Computed values

Formula  Symmetry  System  Method  Remark  Calculated band gap E$_g$ [eV]  observed
Cd3ZnS3Te  P1  -  DFT (r2SCAN)  -  0.71  -
BaCaScTaO$_6$  F-43m  -  QSGW  -  6.08  -
ThCr2Si2-type Co2SmSi2  -  -  DFT (r2SCAN)  -  0.00  -
Zr$_3$Co$_2$Ga$_4$  C2/m  -  DFT (PBEsol)  -  0.00  -
LiI  Fm-3m  (110) facet, 4.2 Å thin film  LDA (VWN)  -  3.80  bulk LiI (NaCl structure, Fm-3m): band gap 6.1 eV
BaCaAu2As2  P-3m1  (11-20) surface, 11.1 Å film  HSEsol+SOC  doubtful: so small a gap may close between the k-points  0.09  -
LaFeSi$_3$  I4mm  -  hybrid DFT (HSE06)  -  0.00  -
NiAu2Sn4  C2/m  (001) surface, 11.5 Å film  hybrid DFT (HSE06)  -  0.00  -
BaMgGa$_4$  P6/mmm  -  TPSS  -  0.00  -
LiRuO$_3$  Pnma  (001) facet, 10.0 Å thin film  hybrid DFT (HSE06)  doubtful  0.42  -
CdSnZnO$_3$  P2$_1$/m  (010) facet, 8.8 Å thin film  PBEsol+U  -  0.85  -
Zr7TiO4  P3m1  -  PBEsol+DMFT  -  0.00  -
LaPtSiGe  Amm2  -  r2SCAN+SOC  -  0.00  -
Cu$_2$Sn$_3$  R-3c  (0001) facet, 7.9 Å thin film  HISS  -  0.00  -
Sc$_3$CoIn$_2$  P4/mmm  (110) facet, 9.0 Å thin film  hybrid DFT (HSE06)  -  0.00  -
Hf$_4$NiSi  P4/mcc  (101) facet, 6.0 Å thin film  DFT (PBEsol)  -  0.00  -
Cu4MnSe4  I-42m  (001) surface, 5.6 Å film  BLYP  -  0.00  -
TaIr  Pmma  (001) facet, 14.4 Å thin film  hybrid DFT (HSE06)  -  0.00  -
Ti$_2$InN  R3m  (11-20) facet, 7.6 Å thin film  hybrid DFT (HSE06)  -  0.00  bulk Ti2InN (Cr2AlC type, P63/mmc): band gap 0 eV (a metal, no gap)
Sr$_6$Sb$_3$O$_2$  -  thin film exposing the (101) face, film thickness ~15 Å, plane indexed on the ordered lattice, S replacing the outermost O atoms  DFT (r2SCAN)  -  0.00  -
RuSeTe  P213  (001) surface, 9.2 Å film  HISS  -  1.78  -
BaPdP  P-6m2  (11-20) facet, 4.2 Å thin film  DFT (PBEsol)  -  0.00  -
In$_6$Ga$_2$Te$_6$SeS  P1  -  DFT-LDA  -  0.00  -
MoPt$_2$  Immm  (001) facet, 4.1 Å thin film  DFT-LDA  -  0.00  -